Relaxed structures from a DFT study of these cases:
- N on O's site with added F near the interface of amorphous SiO2 on amorphous InGaZnO4
- N on O's site near the interface of amorphous SiO2 on amorphous InGaZnO4

They can include metastable forms and reference structures, such as a clean host or a free molecule. Learned potentials proposed many of the starting structures, and made any amorphous part.

A periodic cell (FGa20In20NO149Si35Zn20, charge +2, net moment 2 μB), relaxed in r2SCAN:
246
Lattice="11 0 0 0 11 0 0 0 26.3236" pbc="T T T"
Si 9.406 10.068 0.141
O 4.793 10.302 0.057
O 7.743 10.086 0.228
O 6.799 1.916 0.382
Zn 8.857 2.125 0.437
O 9.994 0.556 0.496
Zn 0.554 5.782 0.528
O 1.64 7.478 0.529
O 2.027 2.457 0.616
O 4.657 3.702 0.565
Ga 6.302 0.188 0.695
O 2.124 10.406 0.742
In 5.45 5.799 0.96
O 9.648 6.072 0.954
O 6.696 7.5 1.159
O 10.08 9.048 1.206
In 0.9 0.884 1.504
O 9.183 3.357 1.889
Zn 3.019 3.678 1.922
In 8.688 7.551 1.919
Ga 1.024 8.664 1.939
O 1.192 4.785 2.164
O 6.097 10.871 2.466
Ga 10.762 3.717 2.737
O 4.327 5.456 2.68
Zn 4.729 9.411 2.699
O 2.798 8.607 2.813
O 0.743 10.333 3.042
O 0.461 2.075 3.128
Zn 7.963 2.621 3.133
O 0.042 7.505 3.126
O 6.141 3.006 3.158
O 3.399 2.55 3.443
O 8.243 8.634 3.621
Zn 3.692 7.06 3.677
Zn 7.653 10.445 3.693
Ga 5.572 4.626 3.82
O 7.085 5.697 3.788
In 5.155 1.36 3.946
Zn 0.877 5.919 3.93
O 8.686 1.07 3.963
Ga 2.28 10.063 4.087
O 3.98 10.656 4.069
O 5.248 8.164 4.189
O 10.398 4.539 4.398
In 10.697 0.77 4.608
Zn 6.941 7.485 4.834
In 10.045 8.3 4.8
O 2.477 6.31 4.978
Ga 2.687 2.322 5.105
O 6.51 0.121 5.206
In 8.474 4.962 5.194
O 1.723 0.76 5.354
O 4.851 4.692 5.521
Zn 5.238 9.646 5.517
O 1.725 9.169 5.566
O 7.334 3.274 5.716
O 9.923 10.13 5.679
O 8.614 6.965 5.772
O 4.38 1.974 5.95
O 1.861 3.738 5.958
O 0.168 6.957 6.062
In 7.997 1.278 6.215
O 10.067 1.942 6.304
Zn 10.946 3.707 6.319
Ga 3.191 5.093 6.293
Ga 1.831 7.604 6.455
Ga 5.656 3.424 6.706
O 6.297 8.339 6.885
O 4.039 10.036 7.015
O 9.416 4.805 7.2
In 1.972 10.614 7.19
O 3.198 6.721 7.405
Ga 9.945 6.658 7.417
Ga 4.692 0.733 7.58
Zn 10.032 9.963 7.617
O 6.213 1.831 7.654
O 3.694 4.039 7.848
Zn 4.603 8.169 7.777
O 8.145 10.717 7.927
O 6.378 4.665 8.034
O 9.29 8.228 8.121
Ga 7.526 8.902 8.11
O 1.594 8.736 8.232
O 2.99 1.203 8.29
Zn 10.387 1.745 8.347
O 0.336 0.096 8.442
Ga 8.074 4.096 8.436
O 8.577 2.335 8.636
Ga 2.401 2.934 8.598
O 0.539 3.359 8.607
O 0.371 6.219 8.7
O 5.686 10.81 8.979
Ga 7.235 0.97 9.139
Zn 4.809 4.843 9.232
In 2.199 7.096 9.426
Ga 10.765 4.782 9.627
O 4.309 7.982 9.698
O 8.858 5.212 9.755
O 7.3 8.339 9.916
Zn 0.973 9.71 9.996
N 6.577 2.918 10.287
O 2.746 3.016 10.393
O 5.419 3.315 10.429
O 3.474 5.69 10.454
In 4.76 9.888 10.504
Ga 7.905 6.615 10.604
O 7.715 0.447 10.875
O 2.678 10.239 10.986
O 10.45 10.34 10.991
O 1.38 7.981 11.195
In 8.55 9.549 11.231
O 0.434 4.995 11.333
O 6.302 5.993 11.295
Ga 4.684 6.896 11.328
In 2.877 1.254 11.366
O 9.759 2.386 11.528
O 4.933 0.703 11.61
Zn 2.349 4.442 11.56
O 9.058 7.426 11.783
Ga 10.603 0.828 12.07
In 7.8 2.209 12.076
O 4.718 8.598 12.225
O 1.176 1.653 12.401
F 8.026 4.343 12.498
In 0.103 6.901 12.47
Zn 10.446 3.832 12.636
In 2.579 8.939 12.897
O 5.933 2.667 13.038
O 4.316 5.905 13.045
Si 5.091 1.275 13.147
O 7.547 9.482 13.102
In 6.075 4.759 13.176
O 3.576 1.556 13.55
O 2.321 4.304 13.527
O 2.023 6.964 13.62
O 9.857 10.955 13.571
O 10.138 5.484 13.704
Zn 8.489 7.865 13.751
Ga 5.719 9.196 13.759
O 10.383 8.347 13.891
O 1.33 10.156 13.95
O 5.891 0.148 13.982
Si 2.987 5.721 14.024
O 8.256 1.978 14.218
Zn 7.883 0.074 14.284
In 1.806 2.305 14.328
O 10.778 2.821 14.306
Si 10.813 9.842 14.333
O 6.517 7.654 14.473
O 4.007 9.217 14.639
O 6.377 5.102 15.131
Si 9.433 2.573 15.169
Si 9.712 5.434 15.263
O 8.564 6.604 15.464
O 3.423 5.671 15.573
Si 6.896 6.528 15.592
O 9.019 4.045 15.71
O 10.381 10.017 15.899
O 0.02 5.721 16.145
Si 4.002 9.61 16.229
O 1.992 2.025 16.275
O 9.761 1.567 16.393
O 5.402 10.392 16.457
O 7.908 10.788 16.468
O 2.752 10.497 16.693
Si 9.522 0.025 16.809
O 4.381 3.655 16.97
Si 3.538 5.03 17.068
O 6.498 7.008 17.064
O 4.146 8.291 17.134
Si 6.514 0.136 17.321
Si 2.431 0.958 17.363
O 6.242 1.729 17.354
O 2.029 4.819 17.619
Si 0.565 5.513 17.643
Si 5.178 7.347 17.944
Si 4.943 2.514 17.969
O 4.336 5.978 18.122
O 3.774 1.418 18.173
O 0.663 7.004 18.27
O 9.835 10.771 18.354
O 1.259 0.786 18.456
O 10.528 4.599 18.483
O 6.609 10.534 18.811
Si 10.853 0.713 19.22
O 10.055 2.112 19.337
O 5.782 8.048 19.287
O 5.401 3.179 19.372
O 2.679 8.129 19.605
Si 1.227 7.416 19.712
Si 10.33 3.635 19.762
Si 5.949 9.554 19.919
O 4.431 9.967 20.314
O 3.164 4.038 20.434
O 0.24 8.456 20.46
O 0.68 3.575 20.634
O 1.401 6.078 20.588
O 0.131 0.084 20.67
Si 4.749 3.89 20.66
O 9.107 4.197 20.686
O 5.316 5.395 20.883
Si 3.391 8.865 20.866
Si 1.81 4.606 21.08
O 6.788 9.671 21.288
Si 0.65 9.736 21.379
O 2.244 9.666 21.672
O 4.1 7.701 21.769
O 5.013 3.004 21.987
Si 5.05 6.431 22.096
Si 8.84 3.992 22.264
O 7.58 3.033 22.521
O 6.505 6.974 22.498
O 1.937 4.713 22.684
O 6.156 0.815 22.813
O 10.956 9.681 22.817
Si 6.85 10.352 22.776
O 10.214 3.453 22.919
O 8.945 8.02 22.895
Si 6.152 2.413 22.962
O 8.558 5.397 23.077
O 8.442 10.598 23.058
O 4.394 5.567 23.329
Si 7.889 6.875 23.278
Si 9.508 9.45 23.43
Si 2.947 5.055 23.88
O 6.206 9.414 23.905
O 5.8 2.843 24.496
Si 10.617 3.412 24.483
O 0.77 2.29 24.678
O 2.389 6.32 24.744
O 3.01 3.676 24.752
O 7.644 6.918 24.89
O 2.921 9.059 25.045
O 9.754 9.465 25.024
O 3.038 0.903 25.072
O 9.16 3.114 25.191
O 10.951 4.859 25.174
Si 2.268 2.345 25.328
In 8.762 5.218 25.655
Si 2.825 7.559 25.699
In 6.244 8.432 25.652
Si 3.206 10.463 25.852
Si 5.961 3.213 26.059
O 4.378 7.255 26.168
O 6.888 4.553 26.287

A periodic cell (FGa20In20NO149Si35Zn20, charge -1, net moment 1 μB), relaxed in r2SCAN:
246
Lattice="11 0 0 0 11 0 0 0 26.3236" pbc="T T T"
O 4.754 10.308 0.046
Si 9.305 10.07 0.12
O 7.616 9.966 0.211
O 9.761 0.551 0.389
O 6.721 1.89 0.375
O 4.64 3.747 0.535
O 1.543 7.499 0.524
Zn 8.842 2.146 0.601
Zn 0.453 5.799 0.591
Ga 6.271 0.165 0.733
O 2.163 2.522 0.719
O 2.111 10.46 0.801
In 5.401 5.786 0.923
O 9.549 6.035 0.991
O 6.648 7.449 1.151
O 9.995 9.05 1.202
In 8.632 7.567 1.916
Ga 0.918 8.722 1.926
Zn 2.983 3.895 1.987
In 1.901 1.017 2.197
O 9.034 3.249 2.162
O 1.057 4.742 2.187
O 6.047 10.793 2.492
O 4.296 5.405 2.667
Zn 4.612 9.388 2.725
O 2.713 8.471 2.834
Ga 10.68 3.622 2.851
O 5.989 2.854 3.138
O 10.956 7.47 3.084
O 0.74 10.259 3.125
O 0.423 2.014 3.291
O 3.51 10.943 3.33
O 3.116 2.547 3.438
Zn 7.854 2.522 3.479
Zn 3.657 7.001 3.748
O 8.155 8.572 3.66
Ga 5.564 4.522 3.777
O 7.025 5.643 3.872
Zn 0.791 5.906 3.93
Zn 7.413 10.312 3.866
In 5.039 1.218 4.006
O 8.558 0.854 4.218
Ga 2.236 9.87 4.169
O 5.138 8.217 4.258
O 10.365 4.526 4.489
In 10.642 0.63 4.659
In 9.948 8.178 4.785
O 2.425 6.126 4.925
Zn 6.832 7.415 4.866
Ga 2.56 2.216 5.181
O 6.168 10.898 5.272
O 1.75 0.564 5.393
O 4.785 4.612 5.443
In 8.415 4.966 5.365
O 7.308 3.184 5.526
O 2.65 9.002 5.694
O 10.58 9.843 5.723
O 8.569 6.979 5.818
O 4.265 1.907 5.892
Zn 5.04 9.312 5.972
O 0.187 6.977 6.074
In 7.938 1.272 6.349
O 10.106 1.878 6.31
O 1.871 3.577 6.27
Ga 3.173 4.999 6.293
Zn 10.873 3.668 6.356
Ga 1.882 7.53 6.511
Ga 5.66 3.551 6.728
O 6.236 7.962 6.949
O 9.459 4.798 7.263
In 2.039 10.482 7.282
O 3.032 6.415 7.437
O 8.203 10.523 7.438
Ga 10.05 6.618 7.53
O 4.25 10.158 7.536
Ga 4.541 0.976 7.636
O 6.165 1.887 7.556
Zn 10.069 9.825 7.598
O 6.615 4.939 7.657
O 4.01 3.924 7.883
Ga 7.54 8.86 7.881
O 1.518 8.601 8.124
O 2.763 1.296 8.155
O 9.24 8.128 8.248
O 0.317 0.011 8.423
Zn 10.353 1.666 8.371
Ga 2.393 3.054 8.425
Zn 5.71 6.646 8.396
O 8.494 2.269 8.461
Ga 7.972 4.072 8.625
O 0.557 3.261 8.734
O 0.42 6.143 8.765
Ga 6.824 1.53 9.385
In 2.327 7.011 9.41
O 4.387 7.66 9.492
O 5.075 0.745 9.561
O 6.893 9.15 9.594
Ga 10.826 4.688 9.69
Zn 4.817 4.118 9.818
In 4.808 9.647 9.796
O 8.994 4.973 9.884
O 6.6 3.338 9.951
Zn 0.885 9.641 9.953
O 3.102 3.043 10.232
O 6.353 6.183 10.413
O 2.773 10.117 10.446
O 3.536 5.559 10.575
O 7.654 0.764 10.834
In 3.133 1.099 10.875
In 8.416 9.734 10.883
O 10.367 10.434 10.872
O 1.412 8.032 11.075
Ga 8.021 5.952 11.188
O 0.58 5.002 11.348
Ga 4.827 6.733 11.338
O 9.87 2.514 11.427
Zn 2.415 4.273 11.569
O 9.063 7.4 11.614
Ga 10.717 0.939 11.933
In 7.76 2.622 11.867
O 4.826 8.499 12.037
O 1.456 1.569 12.161
O 4.223 0.189 12.361
In 0.234 6.954 12.407
N 7.579 4.677 12.52
O 5.661 2.454 12.585
Zn 10.603 3.867 12.625
In 2.834 9.137 12.666
O 7.603 9.563 12.767
O 4.599 5.728 13.08
Si 4.993 1.194 13.435
O 2.252 6.968 13.378
O 10.015 0.046 13.457
O 2.43 4.274 13.495
Zn 8.543 7.982 13.486
Ga 5.799 9.262 13.55
O 10.148 5.543 13.625
Zn 7.997 0.209 13.829
O 10.427 8.384 13.765
O 1.431 10.115 13.809
O 8.408 2.087 13.902
Si 3.143 5.711 13.895
O 6.082 0.108 14.011
In 6.003 4.225 13.951
In 1.939 2.175 14.247
O 10.923 2.795 14.202
Si 10.902 9.874 14.202
O 3.877 1.717 14.442
O 6.764 7.849 14.392
O 4.129 9.214 14.557
Si 9.509 2.578 14.983
F 6.185 2.64 15.141
Si 9.741 5.475 15.201
O 9.059 4.045 15.527
O 6.263 5.449 15.54
O 3.424 5.708 15.49
O 8.666 6.657 15.52
Si 7.018 6.819 15.64
O 10.411 10.041 15.758
O 0.072 5.658 16.096
Si 4.033 9.677 16.125
O 9.703 1.563 16.22
O 1.708 1.983 16.267
O 2.731 10.53 16.536
O 5.367 10.508 16.466
O 7.914 10.758 16.502
Si 9.517 0.024 16.676
O 4.388 3.696 16.937
Si 3.635 5.114 16.982
O 6.63 7.528 17.042
O 4.116 8.394 17.113
Si 6.541 0.147 17.319
Si 2.393 0.961 17.266
O 6.311 1.73 17.525
O 2.137 4.962 17.625
Si 0.619 5.512 17.599
Si 4.947 2.529 17.903
Si 5.232 7.503 17.869
O 3.753 1.452 18.026
O 4.525 6.056 17.967
O 0.591 7.004 18.249
O 9.92 10.774 18.211
O 1.367 0.696 18.508
O 10.622 4.568 18.474
O 6.585 10.492 18.809
Si 10.9 0.671 19.138
O 10.122 2.087 19.251
O 5.315 3.2 19.346
O 5.69 8.06 19.339
O 2.609 8.12 19.597
Si 10.362 3.594 19.734
Si 1.161 7.4 19.693
Si 5.888 9.575 19.924
O 4.364 9.987 20.332
O 3.112 4.034 20.473
O 0.166 8.416 20.467
O 0.044 0.041 20.617
Si 4.7 3.891 20.642
O 1.334 6.056 20.566
O 0.653 3.537 20.692
O 9.124 4.119 20.672
Si 3.323 8.868 20.848
O 5.245 5.405 20.866
Si 1.76 4.606 21.104
O 6.721 9.697 21.299
Si 0.567 9.717 21.361
O 2.162 9.654 21.656
O 4.016 7.703 21.768
O 5.005 3.013 21.97
Si 4.979 6.439 22.076
Si 8.831 3.959 22.255
O 7.572 2.994 22.506
O 6.442 6.978 22.455
O 1.879 4.753 22.704
O 6.095 0.817 22.849
O 8.879 8.005 22.85
O 10.87 9.685 22.802
Si 6.773 10.346 22.794
Si 6.127 2.419 22.96
O 10.167 3.437 22.999
O 8.501 5.389 23.003
O 8.364 10.579 23.094
Si 7.824 6.859 23.232
O 4.343 5.576 23.323
Si 9.433 9.422 23.438
Si 2.899 5.074 23.898
O 6.108 9.383 23.885
O 5.785 2.889 24.481
Si 10.57 3.438 24.572
O 2.35 6.353 24.744
O 0.74 2.352 24.813
O 2.964 3.702 24.772
O 7.565 6.898 24.842
O 9.65 9.358 25.028
O 2.999 0.934 25.112
O 2.834 9.091 25.077
O 10.902 4.928 25.175
O 9.137 3.16 25.32
Si 2.249 2.376 25.426
In 8.706 5.255 25.642
Si 2.748 7.586 25.721
In 6.189 8.447 25.665
Si 3.157 10.487 25.89
Si 5.946 3.207 26.061
O 4.301 7.283 26.198
O 6.878 4.54 26.303

A periodic cell (FGa20In20NO149Si35Zn20, charge -1, net moment 1 μB), relaxed in r2SCAN:
246
Lattice="11 0 0 0 11 0 0 0 26.3236" pbc="T T T"
Si 9.313 10.082 0.105
O 4.724 10.293 0.107
O 7.62 9.97 0.164
O 9.749 0.554 0.45
O 6.707 1.89 0.383
O 1.548 7.468 0.523
Zn 8.821 2.147 0.635
O 4.63 3.757 0.56
Zn 0.464 5.774 0.593
Ga 6.273 0.156 0.727
O 2.154 2.502 0.724
O 2.059 10.428 0.799
In 5.417 5.792 0.957
O 9.564 6.009 1.022
O 6.684 7.445 1.155
O 10 9.033 1.162
In 8.67 7.561 1.944
Ga 0.915 8.73 1.904
Zn 2.989 3.883 1.983
In 1.875 1.008 2.197
O 9.02 3.247 2.193
O 1.06 4.734 2.2
O 6.072 10.798 2.489
O 4.298 5.401 2.682
Zn 4.62 9.393 2.686
O 2.683 8.465 2.824
Ga 10.669 3.629 2.871
O 10.927 7.487 3.087
O 0.721 10.259 3.132
O 5.994 2.857 3.151
O 0.417 2.02 3.304
O 3.503 10.933 3.287
O 3.126 2.537 3.431
Zn 7.852 2.506 3.511
Zn 3.646 7.001 3.73
O 8.168 8.575 3.684
Ga 5.563 4.52 3.795
O 7.025 5.642 3.9
Zn 0.779 5.922 3.923
Zn 7.39 10.304 3.903
In 5.025 1.212 3.988
Ga 2.24 9.861 4.149
O 5.129 8.213 4.201
O 8.552 0.838 4.26
O 10.347 4.548 4.498
In 10.646 0.622 4.667
In 9.959 8.207 4.814
O 2.414 6.145 4.919
Zn 6.818 7.416 4.861
Ga 2.572 2.23 5.176
O 6.098 10.871 5.259
O 1.778 0.57 5.362
In 8.393 4.973 5.407
O 4.777 4.616 5.453
O 7.292 3.173 5.554
O 2.682 9.009 5.688
O 10.685 9.838 5.767
O 4.285 1.929 5.895
O 8.585 6.995 5.855
Zn 4.986 9.3 5.942
O 0.197 7.003 6.098
O 1.869 3.587 6.239
O 10.14 1.885 6.306
Zn 10.882 3.683 6.344
Ga 3.157 4.999 6.278
In 7.964 1.295 6.386
Ga 1.895 7.546 6.515
Ga 5.63 3.521 6.737
O 6.195 7.922 6.871
In 1.997 10.499 7.237
O 9.469 4.799 7.277
O 8.225 10.454 7.288
O 3.008 6.399 7.434
Ga 10.032 6.632 7.529
Ga 4.518 0.963 7.64
O 6.147 1.835 7.599
O 6.618 4.926 7.636
Zn 10.073 9.831 7.638
O 4.237 10.147 7.557
Ga 7.523 8.824 7.771
O 4.007 3.918 7.893
O 2.751 1.291 8.122
O 1.575 8.628 8.162
O 9.219 8.136 8.27
O 0.332 0.022 8.442
Zn 10.375 1.682 8.365
O 8.501 2.248 8.421
Zn 5.701 6.614 8.372
Ga 2.409 3.039 8.46
Ga 7.959 4.047 8.63
O 0.573 3.275 8.724
O 0.389 6.165 8.783
Ga 6.789 1.502 9.418
In 2.313 6.969 9.406
O 4.377 7.611 9.459
O 6.834 9.125 9.458
O 5.02 0.72 9.659
Ga 10.794 4.686 9.668
In 4.763 9.6 9.718
Zn 4.838 4.096 9.848
O 6.62 3.325 9.914
O 8.968 4.944 9.9
Zn 0.964 9.641 9.982
O 3.135 3.018 10.242
O 6.329 6.145 10.445
O 3.51 5.539 10.564
O 2.855 10.124 10.694
O 7.713 0.686 10.757
In 8.384 9.595 10.768
O 10.331 10.309 10.789
In 3.195 1.116 11.007
O 1.411 7.988 11.088
Ga 7.987 5.888 11.244
O 0.555 4.952 11.327
Ga 4.798 6.701 11.34
O 9.804 2.467 11.394
Zn 2.387 4.258 11.535
O 9.064 7.32 11.625
Ga 10.605 0.843 11.811
In 7.772 2.535 11.886
O 1.3 1.571 11.954
O 4.685 8.46 12.025
O 5.697 2.403 12.283
In 0.128 6.896 12.354
O 7.431 9.37 12.537
Zn 10.616 3.775 12.604
N 7.557 4.59 12.565
In 2.696 8.91 12.748
O 3.616 1.056 13.084
O 4.538 5.66 13.064
O 2.168 6.84 13.387
O 9.96 10.98 13.359
Si 5.144 1.476 13.518
O 2.422 4.141 13.463
Ga 5.778 9.129 13.476
O 5.952 0.075 13.641
O 10.175 5.439 13.61
Zn 8.512 8.036 13.565
O 10.476 8.355 13.745
Zn 7.938 0.003 13.762
O 1.406 10.17 13.758
Si 3.091 5.595 13.887
In 1.901 1.967 13.99
O 8.235 1.952 14.021
In 5.948 4.215 13.967
O 10.855 2.621 14.138
O 6.551 7.542 14.198
Si 10.87 9.868 14.174
O 4.143 9.228 14.532
O 5.136 2.49 14.759
F 8.137 9.479 14.949
Si 9.462 2.464 14.975
Si 9.699 5.404 15.162
O 8.605 6.594 15.392
O 9.041 3.961 15.477
O 3.401 5.661 15.474
O 6.311 5.279 15.632
Si 6.951 6.723 15.551
O 10.527 10.097 15.752
O 2.162 2.151 15.959
O 10.982 5.625 16.119
Si 4.133 9.781 16.072
O 9.749 1.525 16.253
O 5.499 10.619 16.329
O 2.827 10.662 16.423
Si 9.601 10.981 16.747
O 6.579 7.517 16.916
Si 3.591 5.173 17.008
O 8.013 10.822 16.967
Si 2.547 1.119 17.106
O 4.412 3.808 17.071
O 4.161 8.574 17.142
Si 6.539 0.26 17.383
O 6.369 1.877 17.405
O 2.09 5.002 17.629
Si 0.549 5.489 17.613
Si 5.24 7.59 17.825
Si 5.016 2.604 17.928
O 4.44 6.195 17.945
O 3.866 1.479 17.989
O 1.388 1.099 18.231
O 10.209 10.691 18.219
O 0.476 6.971 18.285
O 10.614 4.483 18.486
O 6.255 10.723 18.891
Si 0.09 0.724 19.074
O 10.134 2.009 19.349
O 5.743 8.146 19.279
O 5.374 3.151 19.42
O 2.526 8.057 19.637
Si 1.051 7.382 19.722
Si 10.382 3.536 19.772
Si 5.769 9.635 19.954
O 3.155 4.179 20.428
O 4.239 9.898 20.435
O 0.529 0.063 20.477
O 0.083 8.444 20.472
O 1.198 6.048 20.622
O 0.705 3.503 20.699
Si 4.72 3.886 20.672
O 9.14 4.077 20.692
O 5.391 5.341 20.931
Si 3.263 8.722 20.924
Si 1.768 4.625 21.102
Si 0.604 9.718 21.345
O 6.642 9.74 21.31
O 4.019 7.549 21.756
O 2.115 9.396 21.841
O 4.91 2.993 22.011
Si 5.049 6.369 22.125
Si 8.808 3.944 22.267
O 7.505 3.027 22.511
O 6.47 7.003 22.509
O 1.938 4.735 22.699
O 10.737 9.912 22.671
Si 6.671 10.351 22.822
O 6.015 0.83 22.887
O 8.909 8.041 22.856
Si 6.069 2.43 22.984
O 10.13 3.393 23.019
O 8.53 5.399 22.991
Si 7.877 6.873 23.244
O 8.247 10.589 23.157
O 4.411 5.514 23.375
Si 9.396 9.496 23.416
Si 2.941 5.035 23.912
O 5.991 9.381 23.902
O 5.756 2.903 24.506
Si 10.554 3.415 24.587
O 0.725 2.328 24.823
O 2.963 3.659 24.78
O 2.39 6.316 24.753
O 7.632 6.916 24.857
O 9.713 9.444 24.991
O 2.981 0.899 25.127
O 2.837 9.062 25.091
O 10.899 4.908 25.176
O 9.126 3.151 25.35
Si 2.235 2.344 25.432
In 8.711 5.247 25.675
Si 2.763 7.556 25.731
In 6.202 8.429 25.666
Si 3.137 10.457 25.911
Si 5.931 3.213 26.082
O 4.316 7.274 26.223
O 6.87 4.544 26.315

A periodic cell (FGa20In20NO149Si35Zn20, charge -2), relaxed in r2SCAN:
246
Lattice="11 0 0 0 11 0 0 0 26.3236" pbc="T T T"
O 6.889 4.516 0.009
O 4.784 10.273 0.003
Si 9.34 10.028 0.107
O 7.649 9.931 0.169
O 9.793 0.503 0.418
O 6.735 1.845 0.378
O 1.528 7.444 0.54
Zn 8.848 2.088 0.605
O 4.654 3.71 0.562
Zn 0.461 5.724 0.599
Ga 6.293 0.115 0.73
O 2.147 2.475 0.706
O 2.153 10.444 0.791
In 5.41 5.754 0.982
O 9.561 5.971 0.992
O 6.67 7.411 1.144
O 10.014 8.974 1.164
In 8.667 7.508 1.927
Zn 2.94 3.834 1.995
Ga 0.874 8.621 1.973
In 1.878 0.96 2.197
O 8.989 3.175 2.167
O 1.017 4.667 2.201
O 6.035 10.699 2.469
O 4.227 5.335 2.664
Zn 4.584 9.309 2.714
O 2.662 8.388 2.838
Ga 10.632 3.541 2.866
O 5.944 2.743 3.115
O 10.891 7.397 3.135
O 0.724 10.193 3.102
O 0.374 1.928 3.284
O 3.494 10.853 3.313
O 3.074 2.463 3.423
Zn 7.822 2.455 3.506
O 8.171 8.534 3.628
Ga 5.491 4.404 3.756
O 6.958 5.514 3.781
Zn 3.587 6.915 3.762
Zn 7.382 10.236 3.872
In 5.011 1.117 4.005
Zn 0.718 5.809 3.963
O 8.537 0.761 4.223
O 5.088 8.119 4.222
Ga 2.211 9.803 4.172
O 10.285 4.454 4.48
In 10.62 0.507 4.651
Zn 6.772 7.331 4.705
In 9.883 8.052 4.893
O 2.352 6.071 4.954
Ga 2.53 2.146 5.183
O 6.104 10.771 5.256
O 1.748 0.472 5.353
O 4.71 4.512 5.412
In 8.31 4.907 5.384
O 7.28 3.063 5.487
O 8.375 6.926 5.735
O 2.659 8.901 5.679
O 10.694 9.705 5.729
O 4.25 1.847 5.87
Zn 5 9.21 5.993
O 1.806 3.518 6.204
O 0.113 6.83 6.194
O 10.121 1.751 6.303
Zn 10.826 3.569 6.339
Ga 3.123 4.901 6.322
In 7.947 1.169 6.36
Ga 1.848 7.429 6.495
Ga 5.591 3.431 6.696
O 6.142 7.899 7.006
O 9.424 4.697 7.209
In 1.997 10.375 7.241
O 8.281 10.334 7.294
O 3.038 6.345 7.445
O 6.127 1.744 7.52
O 6.584 4.851 7.512
Ga 4.473 0.906 7.644
Zn 10.139 9.617 7.63
O 4.195 10.082 7.569
Ga 10.121 6.403 7.767
O 3.95 3.829 7.872
Ga 7.533 8.741 7.857
O 2.697 1.23 8.045
O 1.471 8.485 8.094
O 9.22 7.961 8.233
Zn 10.336 1.53 8.366
O 8.461 2.176 8.381
Zn 5.585 6.596 8.37
O 0.336 10.879 8.444
Ga 2.345 2.94 8.507
Ga 7.938 4.009 8.511
O 0.509 3.117 8.758
O 0.417 5.855 8.968
Ga 6.776 1.46 9.342
In 2.229 6.932 9.41
O 6.878 9.178 9.545
O 5.015 0.712 9.587
O 4.268 7.667 9.55
O 8.902 5.043 9.72
O 6.548 3.308 9.785
Zn 4.756 4.126 9.848
In 4.774 9.626 9.786
Ga 10.658 4.326 9.948
Zn 0.981 9.856 10.15
O 3.086 3.036 10.248
O 6.199 6.104 10.316
O 3.415 5.556 10.64
O 7.677 0.762 10.782
In 8.433 9.694 10.849
O 10.319 10.604 10.813
O 2.917 10.277 10.865
O 9.801 2.76 11.104
Ga 7.902 5.929 11.085
O 1.425 8.119 11.05
In 3.397 1.263 11.266
Ga 4.748 6.753 11.324
O 0.383 4.973 11.54
O 8.895 7.459 11.453
Zn 2.208 4.233 11.554
In 7.596 2.718 11.676
Ga 10.597 1.201 11.806
O 1.341 1.778 11.994
O 5.428 2.185 12.027
O 4.836 8.562 12.063
In 0.248 6.973 12.327
N 7.848 4.672 12.48
Zn 9.871 4.172 12.777
In 2.784 9.015 12.768
O 7.588 9.606 12.753
O 4.704 5.819 13.081
O 10.025 0.225 13.345
O 3.522 1.217 13.418
O 2.3 6.936 13.353
Zn 8.556 7.951 13.379
O 10.394 8.569 13.418
Si 5.104 1.636 13.546
O 2.545 4.261 13.462
Zn 7.941 0.324 13.578
Ga 5.836 9.299 13.558
O 8.313 2.177 13.66
O 5.939 0.228 13.769
O 10.1 5.971 13.754
O 1.425 10.175 13.781
Si 3.242 5.687 13.866
In 6.374 4.492 13.985
Si 10.855 9.989 14.032
In 1.696 2.301 14.052
O 10.665 2.931 14.064
O 6.878 7.92 14.447
O 5.388 2.817 14.573
O 4.169 9.237 14.576
Si 9.239 2.633 15.039
Si 9.801 5.687 15.311
O 9.113 4.257 15.451
O 3.494 5.716 15.472
O 10.305 9.952 15.58
O 6.404 5.583 15.666
O 8.769 6.84 15.838
Si 7.134 6.979 15.773
F 7.861 2.419 15.933
O 10.025 1.49 15.999
O 2.132 2.24 16.015
O 0.186 5.725 16.137
Si 4.08 9.799 16.114
O 5.434 10.638 16.368
O 2.79 10.702 16.45
Si 9.59 0.039 16.546
O 7.97 10.83 16.546
O 4.544 3.799 17.039
Si 3.701 5.16 16.976
Si 2.487 1.166 17.122
O 6.603 7.733 17.098
O 4.114 8.598 17.205
Si 6.591 0.202 17.321
O 6.31 1.754 17.624
O 2.217 4.96 17.643
Si 0.703 5.519 17.633
O 4.511 6.188 17.942
Si 5.206 7.633 17.908
Si 4.997 2.595 17.996
O 3.766 1.558 18.054
O 10.051 10.767 18.079
O 1.317 1.037 18.233
O 0.669 6.999 18.31
O 10.691 4.562 18.485
O 6.54 10.483 18.789
Si 10.95 0.744 18.989
O 10.073 2.087 19.25
O 5.649 8.094 19.416
O 5.366 3.212 19.458
Si 10.367 3.589 19.731
O 2.648 8.115 19.693
Si 1.198 7.396 19.762
Si 5.877 9.617 19.958
O 0.27 0.064 20.421
O 4.364 10.029 20.421
O 3.103 4.021 20.475
O 0.188 8.424 20.499
O 1.335 6.051 20.642
O 0.646 3.519 20.71
Si 4.685 3.914 20.709
O 9.129 4.129 20.664
O 5.2 5.438 20.912
Si 3.347 8.888 20.939
Si 1.758 4.582 21.132
O 6.746 9.747 21.311
Si 0.599 9.773 21.31
O 2.164 9.655 21.732
O 4.041 7.741 21.875
O 4.96 3.05 22.05
Si 4.991 6.46 22.141
Si 8.83 3.963 22.245
O 7.544 3.026 22.495
O 6.474 6.972 22.477
O 1.913 4.704 22.73
O 10.792 9.865 22.687
O 8.901 8.043 22.841
Si 6.742 10.359 22.825
O 6.065 0.833 22.864
Si 6.115 2.434 22.989
O 10.149 3.404 22.992
O 8.546 5.406 22.987
Si 7.87 6.874 23.236
O 8.316 10.609 23.172
O 4.365 5.583 23.383
Si 9.433 9.476 23.42
Si 2.92 5.045 23.932
O 6.072 9.364 23.881
O 5.81 2.887 24.513
Si 10.571 3.397 24.563
O 0.755 2.319 24.779
O 2.987 3.666 24.792
O 2.349 6.314 24.771
O 7.619 6.899 24.846
O 9.738 9.38 24.993
O 3.014 0.9 25.087
O 2.837 9.046 25.088
O 10.905 4.885 25.164
O 9.145 3.111 25.322
Si 2.257 2.334 25.418
In 8.71 5.213 25.646
In 6.188 8.415 25.668
Si 2.746 7.548 25.753
Si 3.179 10.457 25.878
Si 5.962 3.179 26.098
O 4.298 7.248 26.237
